Calculated properties

r2SCAN meta-GGA predicts that Nb substituting for Mo in Mo3Al2C (P4132) (1 in 12) (remark: doubtful: the cells may differ in a second way, such as a distortion that only some of them made, so their differences needn't come from the stated change) has a mean distance from the doped site to its 2 nearest neighbours of 2.254 Å.

DFT (PBEsol) gives the N_O defect in double perovskite Ba2CoWO6 (with 16.7% nitrogen) a mean distance from the doped site to its 2 nearest neighbours of 1.852 Å and a change in volume per atom of -2.046 %.

r2SCAN+D3(BJ) gives a Si substitutional on N in VNCl<sub>4</sub> (P-1, No. 2) (1 in 6) (remark: doubtful: a label or description may not fit the structure that was computed) a mean distance from the doped site to its 2 nearest neighbours of 2.063 Å.

r2SCAN meta-GGA gives a Bi substitutional on Sn in Sn<sub>6</sub>SiO<sub>8</sub> (F-43m, No. 216) (8.33% Bi) a mean distance from the doped site to its 2 nearest neighbours of 2.170 Å and a change in volume per atom of -0.841 %.

r2SCAN meta-GGA predicts that a S substitutional on O (site 2 of 2) in BaSn<sub>2</sub>O<sub>3</sub> (C2/c, No. 15) (1 in 18) has a mean distance from the doped site to its 2 nearest neighbours of 2.526 Å and a change in volume per atom of 5.684 %.

r2SCAN meta-GGA predicts that a Si substitutional on Ga (4-fold site) in SrFeGa<sub>4</sub> (Pmma, No. 51) (1 in 16) (remark: doubtful: a label or description may not fit the structure that was computed) has a mean distance from the doped site to its 2 nearest neighbours of 2.172 Å.

r2SCAN meta-GGA predicts that Si substituting for O in cubic BaZrO3 (Pm-3m) (16.7% Si) has a mean distance from the doped site to its 2 nearest neighbours of 2.696 Å and a change in volume per atom of 13.78 %.

r2SCAN meta-GGA predicts that an In substitutional on Hg in CsLiHgSe<sub>2</sub> (Cmme, No. 67) (1 in 6) has a mean distance from the doped site to its 2 nearest neighbours of 2.559 Å and a change in volume per atom of 2.323 %.